| formula | space group | case | method | remark | result |
|---|---|---|---|---|---|
| wurtzite ZnO | P63mc | Cu on Zn's site next to Li on Zn's site, charge -1, spin 1/2, about Cs symmetry, nucleus: Zn with 4 O at 1.94 to 1.99 Å, 3.13 Å from the atom with the most spin, mean of 2 alike | HSE06 | - | eQV_zz/h (⁶⁷Zn) -7.83 MHz; EFG asymmetry parameter η 0.49; local spin population from Voronoi analysis 0.001 electrons; s contribution to the site's PAW-sphere spin magnetisation -0.001 electrons; p-orbital spin population in the atom's PAW sphere -0.001 electrons; Nd↑ − Nd↓ in the atom's PAW sphere 0.002 electrons |
| ZnGaInO4 | #10 | Hf–Li complex (Hf_In–Li_Zn), Ga and Zn ordered in rows, charge +1, spin 1/2, on the In site with 6 O at a mean 2.19 Å, about C1 symmetry, nucleus: Zn with 4 O at 1.93 to 1.98 Å, 2.52 Å from the atom with the most spin | r2SCAN on HSE06 geometries | - | eQV_zz/h (⁶⁷Zn) -6.50 MHz; local spin population from Voronoi analysis 0.021 electrons |
| 2H-AlN | - | Ti–Zn complex (Ti_Al–Zn_Al), charge +1, spin 1/2, about Cs symmetry, nucleus: Zn with 4 N at 1.95 to 2.21 Å, part of the defect, 2.21 Å from the atom with the most spin | DD-PBE0 on HSE06 geometries | - | eQV_zz/h (⁶⁷Zn) 48.7 MHz; local spin population from Voronoi analysis 0.049 electrons |
| wurtzite GaN | #186 | Zn–F complex (Zn_Ga–F_i), charge -1, spin 1/2, about Cs symmetry, nucleus: Zn with 3 N at 1.95 to 2.02 Å and 1 F at 1.96 Å, part of the defect, 2.91 Å from the atom with the most spin | r2SCAN on HSE06 geometries | - | eQV_zz/h (⁶⁷Zn) 50.3 MHz; local spin population from Voronoi analysis 0.003 electrons |
| rutile SnO2 | - | Sb–Zn complex (Sb_Sn–Zn_Sn), charge +1, spin 1, about C1 symmetry, nucleus: Zn with 5 O at 1.95 to 2.22 Å, part of the defect, 2.29 Å from the atom with the most spin | DD-PBE0 on HSE06 geometries | - | eQV_zz/h (⁶⁷Zn) 17.8 MHz; local spin population from Voronoi analysis -0.003 electrons |
| diamond cubic Si | #227 | Pt–Zn complex (Pt_Si–Zn_Si), charge -1, spin 1/2, about Cs symmetry, nucleus: Zn with 3 Si at 2.35 to 2.37 Å and 1 Pt at 2.54 Å, part of the defect, 2.54 Å from the atom with the most spin | r2SCAN on HSE06 geometries | sensitive to the k-mesh | eQV_zz/h (⁶⁷Zn) 38.0 MHz; local spin population from Voronoi analysis 0.022 electrons |
| bixbyite In2O3 | Ia-3 | N on O's site next to Zn on In's site, charge +1, spin 1/2, on the In site with 6 O at a mean 2.19 Å, about C1 symmetry, nucleus: Zn with 5 O at 2.02 to 2.15 Å, part of the defect, 2.34 Å from the atom with the most spin | r2SCAN on HSE06 geometries | - | eQV_zz/h (⁶⁷Zn) 24.8 MHz; local spin population from Voronoi analysis 0.017 electrons |